Simulation summary

r2SCAN+rVV10 run on hydroxylated α-cristobalite SiO₂(101) (single silanols, 4.9 OH/nm²), band of the torsion of OH bonded to Si (mixed with the torsion of OH bonded to Ge; one mode per cell) at the reacting site before the step Ge-O-H* + Hf(NMe2)4 → Ge-O-Hf(NMe2)3* + HNMe2 (earlier: GeCl4 binds at O-H and loses Cl as HCl, then H2O replaces the grafted group's Cl with OH, releasing HCl (three times)), A_cell = 1.6 nm² (remark: less sure, as it couples to atoms that were held) finished: share of the named motion in the band = 69 %
r2SCAN+rVV10 run on β-Si₃N₄(0001) functionalized with OH at 6.0/nm² and NH at 6.0/nm², band of the bend of NH bonded to two Si (mixed with the torsion of OH bonded to Si; the lower in wavenumber of 2 such; one mode per cell) at the reacting site before the step O-H* + Hf(NMe2)4 → O-Hf(NMe2)3* + HNMe2, A_cell = 1.5 nm² finished: share of the named motion in the band = 73 %